First-principles data

compound & theory & remark & adsorption energy from the free atom (negative if bound) [eV] \\
\hline
single Al adatom on Al(111) with 25% of the surface-layer atoms replaced by Cu & r2SCAN+rVV10 & this method missed its lab check on metal adatoms; the added element's arrangement is assumed & -3.348 \\
one B atom adsorbed on bare β-Mo$_{2}$N-type tetragonal W$_{2}$N(001) & rev-vdW-DF2 & not checked against measurements; the adatom is metastable, as it's lower once it enters or rearranges the surface; the surface is metastable, as it has a lower form & -6.987 \\
Sb_1 on Zn(0001) & r2SCAN+rVV10 & not checked against measurements & -2.314 \\
isolated W adatom on Ru(0001) whose top layer contains Au at a fraction of 1/4 & RPBE & the same calculation in r2SCAN+rVV10 missed its lab check on metal adatoms; the added element's arrangement is assumed & -6.406 \\
isolated W adatom on two pseudomorphic Cu layers grown on W(110) & PBEsol & the same calculation in r2SCAN+rVV10 missed its lab check on metal adatoms; the adatom is metastable, as it's lower once it enters or rearranges the surface; the adatom is partly embedded, or the surface buckles under it; functionals disagree on its spin; the added element's arrangement is assumed & -6.083 \\
one In adatom on H/Si(100)-(2×1) with H–Si–Si–H dimers & r2SCAN+rVV10 & this method missed its lab check on metal adatoms; may depend on the cell and k-mesh & -1.093 \\
single Co atom adsorbed on a two-monolayer pseudomorphic Co film on Rh(111) & PBEsol & the same calculation in r2SCAN+rVV10 missed its lab check on metal adatoms; it's partly embedded in the top layer; the added element's arrangement is assumed & -4.941 \\
isolated Au_ad on Cu(110) (biaxial tension, ε = 3%) & r2SCAN+rVV10 & this method missed its lab check on metal adatoms & -4.093 \\
single C adatom on clean NiSi(010) (Pnma setting with b as the shortest axis) & r2SCAN+rVV10 & not checked against measurements; the thin slab distorts; the surface is metastable, as it has a lower form & -6.944 \\
a single C adatom on monolayer 1T-PtSe2 & PBEsol & not checked against measurements; the adatom is metastable, as it's lower once it enters or rearranges the surface & -4.087 \\
a single Bi adatom on diamond(111), with one H on each top C atom & PBEsol & the same calculation in r2SCAN+rVV10 missed its lab check on metal adatoms & -0.097 \\
isolated Mn_ad on Ir(111) (biaxial tension, ε = 3%) & r2SCAN+rVV10 & this method missed its lab check on metal adatoms; the program warned about an electronic state & -4.162 \\
a single Zr adatom on monolayer WS2 & HSE06+D3(BJ)//r2SCAN+rVV10 & the same calculation in r2SCAN+rVV10 missed its lab check on metal adatoms; the adatom is metastable, as it's lower once it enters or rearranges the surface & -2.488 \\
a single Ge adatom on Ta(100) & PBEsol & not checked against measurements & -6.361 \\
isolated Co_ad on Ag(111) (biaxial tension, ε = 1.5%) & PBEsol & the same calculation in r2SCAN+rVV10 missed its lab check on metal adatoms & -2.776 \\
a single Zn adatom on monolayer 1T-HfS2 & HSE06+D3(BJ)//r2SCAN+rVV10 & the same calculation in r2SCAN+rVV10 missed its lab check on metal adatoms & -0.377 \\